Computed values

r²SCAN gives YIrSi (Pnma) (remark: without LO-TO splitting) a highest Γ-point phonon frequency of 360 cm-1.

r²SCAN gives Ba<sub>3</sub>SnNb<sub>2</sub>O<sub>9</sub> (P-3m1) (remark: has imaginary modes; without LO-TO splitting) a highest Γ-point phonon frequency of 757 cm-1.

r²SCAN gives TiSb2 (I4/mcm) (remark: without LO-TO splitting) a highest Γ-point phonon frequency of 276 cm-1.

r²SCAN gives SrLaCuS<sub>3</sub> (Pnma) (remark: without LO-TO splitting) a highest Γ-point phonon frequency of 299 cm-1.

r2SCAN+rVV10 predicts that KAg<sub>2</sub>TaSe<sub>4</sub> (Ama2) (remark: without LO-TO splitting) has a highest Γ-point phonon frequency of 279 cm-1.

r²SCAN gives La<sub>3</sub>SbO<sub>7</sub> (Cmcm) (remark: without LO-TO splitting) a highest Γ-point phonon frequency of 707 cm-1.

r²SCAN predicts that BaSrCu2S2F2 (P4mm) (remark: without LO-TO splitting) has a highest Γ-point phonon frequency of 310 cm-1.

r2SCAN+rVV10 predicts that InSn<sub>2</sub>I<sub>5</sub> (I4/mcm) (remark: has imaginary modes; without LO-TO splitting) has a highest Γ-point phonon frequency of 137 cm-1.